r²SCAN molecular dynamics run on m-ZrO2(-111) (bare, then O exchanged for 2 F, 0.8/nm²), recoil ejection of ZrF from the surface, outward-normal kick to the whole ZrF group incl. shared ligands, 5 Zr-O, 1 Zr-F and 1 F-Zr bonds to the surface, Zr 1.15 Å below the highest atom, 1.33 nm² cell, 0 K, one trajectory, 21.11 eV recoil, departing fragment = kicked atoms plus ligands that stayed on them, minus any that broke away (remark: may be off, as the trajectory didn't conserve energy well) finished: kinetic energy of the departing fragment along the normal (at 105.12 fs) = 1.06 eV, kinetic energy of the departing fragment along the normal (at 148.75 fs) = 0.52 eV, kinetic energy of the departing fragment along the normal (at 211.45 fs) = 0.55 eV, kinetic energy of the departing fragment along the normal (at 289.43 fs) = 0.38 eV
HSE06 on r²SCAN geometries run on amorphous InGaZnO_x (In/Ga/Zn molar ratio 2/1/3), O atom (bonded to 1 In, 1 Ga and 2 Zn; 3.02 Å from the defect) at an O vacancy holding one H (charge -1; as H on metal; the missing O was bonded to 1 In and 3 Zn; nearest metals Zn at 2.0 Å, Zn at 2.2 Å, In at 2.2 Å, Zn at 2.4 Å and Zn at 3.2 Å) (remark: such values missed their lab check; a learned potential made the glass; it may ionize in a larger cell; metals trap two of the electrons, and in HSE06 such forms are almost never as stable as charge +1; the sign means little, as η is near 1) finished: quadrupole coupling C_Q of ¹⁷O = -2.06 MHz
r²SCAN on r²SCAN+rVV10 geometries run on clean Ru(0001), C atom (bonded to O and Co, and to 3 Ru of the surface) of intact adsorbed Co(CO)3(NO), surface coverage 0.99 nm⁻² (remark: partly dissociated, with a bond stretched by over 18%) finished: Bader charge of C (ground state) = 0.57 e, Bader charge of C (with the core hole, counting its charge) = -0.14 e, adsorbate's gain of Bader electrons with the core hole (which overstates the charge transfer) = 1.06
HSE run on V_Ga near the interface of Al2O3 with the As-terminated (001) face of In0.5Ga0.5As, distance 5.4 Å into In0.5Ga0.5As from interface 2, As-terminated (001) lower face of In0.5Ga0.5As meeting Al2O3, site coordinated by 4 As (remark: one site in one model) finished: net spin moment (charge state -2) = 1 μB, shortest distance across the vacancy, As-As (charge state -2) = 3.48 Å, largest Hirshfeld spin of one atom, on As (charge state -2) = 0.56 μB
r²SCAN run on bixbyite In2O3 (Ia-3), Ga on In's site next to a vacancy of In, on the In site with 6 O neighbours at a mean 2.19 Å and the In site with 6 O neighbours at a mean 2.19 Å, net spin 2 μB at charge +1 and 1 μB at charge 0 (remark: the same atoms are lower as another defect; this method missed its lab check) finished: transition level above valence band (+1/0) = 0.28 eV, transition level below conduction band (+1/0) = 1.39 eV
RPBE on rescaled rev-vdW-DF2 geometries run on subsurface C_i in Mo(111), 1.9 C nm⁻², minimum-energy site for 2.15 Å ≤ depth ≤ 4.3 Å (remark: the same calculation in rev-vdW-DF2 missed its lab check on pure metals) finished: absorption energy (C taken from gaseous CH4 minus 2 H2, negative if exothermic) = 2.44 eV, energy relative to C on the surface = 0.94 eV
r²SCAN+rVV10 run on β-phase Si3N4 (0001) surface with areal densities of 6.0 NH2/nm² and 6.0 NH/nm², band of the rock of NH2 bonded to Si (the lower in wavenumber of 2 such; 2 modes per cell) at the reacting site after the step N-H* + MoCl5 → N-MoCl4* + HCl, 1.5 nm² surface cell (remark: not checked against measurements; other bonds also changed, which the equation doesn't show; the product may have lower forms) finished: infrared intensity (per cell, field normal to the surface) = 1.7 km/mol
r²SCAN+rVV10//rev-vdW-DF2 run on reaction AlCpCl* → Al(Cp)* + Cl* on Al/Cu-terminated η2-CuAl(001) (axes b < c < a) (remark: the same calculation in rev-vdW-DF2 missed its lab check) finished: activation barrier from the adsorbed reactant = 0.36 eV
HSE06 on r²SCAN geometries run on amorphous Ga2O3 (a-Ga2O3), Ga atom (bonded to 4 O; 3.24 Å from the defect) at an O vacancy holding one H (charge +1; as H on metal; the missing O was bonded to 3 Ga; nearest metals Ga at 1.9 Å, Ga at 2.2 Å, Ga at 2.2 Å, Ga at 3.2 Å and Ga at 3.4 Å) (remark: such values missed their lab check; a learned potential made the glass; the sign means little, as η is near 1) finished: quadrupole coupling C_Q of ⁷¹Ga = 3.9 MHz
binary-encounter-Bethe (BEB) theory on Hartree-Fock orbitals with an ωB97M-V threshold run on gaseous Ni(CO)2(OH2), name: aquadicarbonylnickel (remark: not checked against measurements; its ionization threshold is unsure) finished: electron-impact ionization rate coefficient (Maxwellian electrons, kT = 2 eV) = 3.9e-16 m³/s, electron-impact ionization rate coefficient (Maxwellian electrons, kT = 3 eV) = 2.2e-15 m³/s
PBEsol on HSE06 geometries run on ZrHfO4 (Pc, No. 7), W_Hf–Y_Zr complex, polar orthorhombic phase, Hf and Zr in alternate (001) planes, charge -1, spin 1, about C1 symmetry, nucleus: Hf with 7 O at 2.05 to 2.24 Å, 3.52 Å from the atom with the most spin finished: net spin on the atom (in its Voronoi cell) = 0.005 electrons
LAK with a full core hole on r²SCAN geometries run on amorphous indium zinc oxide with an atomic In:Zn ratio of 5:1, O atom (neighbours In at 2.17 Å (which has 6 O), In at 2.18 Å (4 O), In at 2.21 Å (6 O), In at 2.25 Å (5 O); 2.41 Å from the defect) at an O vacancy (charge 0; the missing O was bonded to 4 In; nearest metals In at 1.9 Å, In at 1.9 Å, In at 2.3 Å, In at 2.4 Å and In at 3.8 Å), 1 eV broadening, energies calibrated against the measured ZnO peak (remark: such values missed their lab check; a learned potential made the glass; it may ionize in a larger cell) finished: onset of the O K-edge absorption (where the cross-section reaches 0.25 Mb) = 531.35 eV, centroid of the O K-edge absorption (over 528 to 548 eV) = 537.95 eV, peak energy of the O K-edge absorption (1st of 2 peaks) = 534.3 eV, peak energy of the O K-edge absorption (2nd of 2 peaks) = 537.5 eV